Computed values

* Lu<sub>6</sub>Ge<sub>4</sub>O<sub>17</sub> (space group P2/c): r2SCAN shallow-donor binding energy in the hydrogenic effective-mass approximation 75.27 meV, effective Bohr radius of a hydrogenic donor 9.4 Å, static relative permittivity ε<sub>r</sub> screening a point charge 10.3
* NaGaO2 (space group R-3m): r2SCAN shallow-donor binding energy in the hydrogenic effective-mass approximation 62.24 meV, effective Bohr radius of a hydrogenic donor 11.8 Å, static relative permittivity ε<sub>r</sub> screening a point charge 9.8
* Ca<sub>2</sub>Cd<sub>2</sub>ZnO<sub>5</sub> (space group R-3m): r2SCAN shallow-donor binding energy in the hydrogenic effective-mass approximation 13.13 meV, effective Bohr radius of a hydrogenic donor 26.2 Å, static relative permittivity ε<sub>r</sub> screening a point charge 20.9
* ZnAl<sub>2</sub>O<sub>4</sub> spinel: r2SCAN shallow-donor binding energy in the hydrogenic effective-mass approximation 88.22 meV, effective Bohr radius of a hydrogenic donor 9.5 Å, static relative permittivity ε<sub>r</sub> screening a point charge 8.6
* Zn<sub>3</sub>(PO<sub>4</sub>)<sub>2</sub> (space group P2<sub>1</sub>/c): r2SCAN shallow-donor binding energy in the hydrogenic effective-mass approximation 113.97 meV, effective Bohr radius of a hydrogenic donor 7.7 Å, static relative permittivity ε<sub>r</sub> screening a point charge 8.5
* InOCl (space group Pmmn): r2SCAN shallow-donor binding energy in the hydrogenic effective-mass approximation 153.24 meV, effective Bohr radius of a hydrogenic donor 7.5 Å, static relative permittivity ε<sub>r</sub> screening a point charge 6.6
* GaAlO<sub>3</sub> (space group Pna2<sub>1</sub>): PBEsol shallow-donor binding energy in the hydrogenic effective-mass approximation 28.14 meV, effective Bohr radius of a hydrogenic donor 18.2 Å, static relative permittivity ε<sub>r</sub> screening a point charge 14.0
* Li<sub>2</sub>CdSnSe<sub>4</sub> (space group Pmn2<sub>1</sub>): r2SCAN+rVV10 shallow-donor binding energy in the hydrogenic effective-mass approximation 49.24 meV, effective Bohr radius of a hydrogenic donor 18.2 Å, static relative permittivity ε<sub>r</sub> screening a point charge 8.1
* Ba<sub>3</sub>Zn<sub>6</sub>Si<sub>4</sub>TeO<sub>20</sub> (space group C2/m): r2SCAN shallow-donor binding energy in the hydrogenic effective-mass approximation 71.86 meV, effective Bohr radius of a hydrogenic donor 9.0 Å, static relative permittivity ε<sub>r</sub> screening a point charge 11.7
* Ca2SnSe3 (space group Imm2): r2SCAN shallow-donor binding energy in the hydrogenic effective-mass approximation 2.58 meV, effective Bohr radius of a hydrogenic donor 52.7 Å, hydrogenic acceptor ionization energy E<sub>A</sub> 5.67 meV, effective Bohr radius of a hydrogenic acceptor 21.5 Å, static relative permittivity ε<sub>r</sub> screening a point charge 54.9
* Ga<sub>2</sub>ZrTeO<sub>8</sub> (space group P2): r2SCAN shallow-donor binding energy in the hydrogenic effective-mass approximation 38.30 meV, effective Bohr radius of a hydrogenic donor 12.0 Å, static relative permittivity ε<sub>r</sub> screening a point charge 15.4
* ScInSb<sub>2</sub>O<sub>8</sub> (space group C2/c): r2SCAN shallow-donor binding energy in the hydrogenic effective-mass approximation 34.10 meV, effective Bohr radius of a hydrogenic donor 16.1 Å, static relative permittivity ε<sub>r</sub> screening a point charge 13.0
* YGaGeO<sub>5</sub> (space group Pbam): r2SCAN shallow-donor binding energy in the hydrogenic effective-mass approximation 42.59 meV, effective Bohr radius of a hydrogenic donor 14.2 Å, static relative permittivity ε<sub>r</sub> screening a point charge 11.8
* otavite (CdCO3) (space group R-3c): r2SCAN shallow-donor binding energy in the hydrogenic effective-mass approximation 165.32 meV, effective Bohr radius of a hydrogenic donor 5.0 Å, static relative permittivity ε<sub>r</sub> screening a point charge 9.7
* Na<sub>3</sub>Li(CO<sub>3</sub>)<sub>2</sub> (space group C2/m): r2SCAN shallow-donor binding energy in the hydrogenic effective-mass approximation 221.38 meV, effective Bohr radius of a hydrogenic donor 4.1 Å, static relative permittivity ε<sub>r</sub> screening a point charge 9.5
* Hg<sub>3</sub>PCl<sub>3</sub> (space group R-3m): r2SCAN+rVV10 shallow-donor binding energy in the hydrogenic effective-mass approximation 14.28 meV, effective Bohr radius of a hydrogenic donor 24.9 Å, static relative permittivity ε<sub>r</sub> screening a point charge 21.2
* Zn<sub>3</sub>(BO<sub>3</sub>)(PO<sub>4</sub>) (space group Cm): r2SCAN shallow-donor binding energy in the hydrogenic effective-mass approximation 99.18 meV, effective Bohr radius of a hydrogenic donor 7.9 Å, static relative permittivity ε<sub>r</sub> screening a point charge 9.6
* BaZnO2 (space group P3121): r2SCAN shallow-donor binding energy in the hydrogenic effective-mass approximation 40.76 meV, effective Bohr radius of a hydrogenic donor 13.0 Å, static relative permittivity ε<sub>r</sub> screening a point charge 13.6
* In<sub>2</sub>Ge<sub>2</sub>O<sub>7</sub> (space group Fd-3m): r2SCAN shallow-donor binding energy in the hydrogenic effective-mass approximation 9.68 meV, effective Bohr radius of a hydrogenic donor 37.6 Å, static relative permittivity ε<sub>r</sub> screening a point charge 19.8
* YAlGeO<sub>5</sub> (space group Pbam): r2SCAN shallow-donor binding energy in the hydrogenic effective-mass approximation 72.16 meV, effective Bohr radius of a hydrogenic donor 8.7 Å, static relative permittivity ε<sub>r</sub> screening a point charge 11.4
* Li<sub>3</sub>GaGeO<sub>5</sub> (space group C2/m): r2SCAN shallow-donor binding energy in the hydrogenic effective-mass approximation 42.09 meV, effective Bohr radius of a hydrogenic donor 11.3 Å, static relative permittivity ε<sub>r</sub> screening a point charge 15.0
* AlO(OH) (space group Pmn21): r2SCAN shallow-donor binding energy in the hydrogenic effective-mass approximation 84.87 meV, effective Bohr radius of a hydrogenic donor 9.2 Å, static relative permittivity ε<sub>r</sub> screening a point charge 9.2
* monoclinic Li<sub>2</sub>SnO<sub>3</sub> (space group C2/c): r2SCAN shallow-donor binding energy in the hydrogenic effective-mass approximation 26.18 meV, effective Bohr radius of a hydrogenic donor 14.3 Å, static relative permittivity ε<sub>r</sub> screening a point charge 19.0
* Sc<sub>5</sub>Ga<sub>7</sub>O<sub>18</sub> (space group P31m): r2SCAN shallow-donor binding energy in the hydrogenic effective-mass approximation 25.38 meV, effective Bohr radius of a hydrogenic donor 17.0 Å, static relative permittivity ε<sub>r</sub> screening a point charge 16.6